PBE predicts that Hf1 O4 Ti1 (P-42_1m, #113) has a volume of 11.7 Å³ per atom.

PBEsol predicts that a (110)-oriented surface of S1 Se1 Sn1 (Imma, #74) (8.0 Å film) has an ionization potential of 5.81 eV.

PBE predicts that the (11-20) surface of KLiNb2Se4 (P-3m1) (7.0 Å film) has an electron affinity of 3.08 eV.

PBE+D4 predicts that an isolated sheet of Bi3 Sb1 Te6 (Cm, #8) (2 layers) (remark: doubtful) has an electron affinity of 4.50 eV.

LDA gives an isolated sheet of Ge1 Sb4 Sn1 Te8 (C2/m, #12) (1 layer) an ionization potential of 4.99 eV.

r2SCAN gives a (010)-oriented surface of C1 Cr2 N1 Nb2 (P2_1/m, #11) (9.1 Å film) (remark: doubtful: it includes the strain energy of another functional's geometry) a surface energy of 3.28 J/m².

vdW-DF-C09 predicts that a sheet of GaS (R-3m) (1 layer) has a cleavage energy of 0.39 J/m².

PBEsol gives Bi2 O6 Sr1 (P-31m, #162) a formation energy of -1.43 eV per atom.

PBEsol gives In4 Ni1 (Ccce, #68) a lowest optical phonon at the zone centre (negative if imaginary) of 28.79 cm⁻¹.

PBE predicts that a neutral Si vacancy (V_{Si}) (site 3 of 9) in C1 Si9 (R3m, #160) (40-atom cell, C-rich) (remark: doubtful: it includes the strain energy of another functional's geometry) has a formation energy of 3.01 eV.

PBEsol predicts that Co1 Ni4 Y1 (Cmmm, #65) has a volume of 13.1 Å³ per atom.

LDA predicts that the (10-10) surface of C14 Laves phase TiFe2 (P63/mmc) (7.9 Å film) has a surface energy of 3.24 J/m².

PET-MAD-S 1.6 (machine-learned potential) gives a (111)-oriented surface of AuCu3-type YSn3 (5.4 Å film) a surface energy of 0.56 J/m².

HSE03 predicts that Nb substituting for W (Nb_{W}) in Mo1 O6 W1 (P4cc, #103) (1 in 4) has a calculated widest gap near the Fermi level of 0.560 eV and a calculated gap between filled and empty levels of 0.000 eV.

PBEsol predicts that a neutral interstitial H atom (H_{i}) in C1 Ge3 Si6 (Cm, #8) (30-atom cell) (remark: doubtful) has a net spin moment of the cell of 0.408 μB and a largest spin moment on one atom of 0.060 μB.

PBE predicts that a neutral Ge vacancy (V_{Ge}) (site 1 of 3) in Ge1 Si3 (P3m1, #156) (48-atom cell) has a net spin moment of the cell of 0.010 μB and a largest spin moment on one atom of 0.006 μB.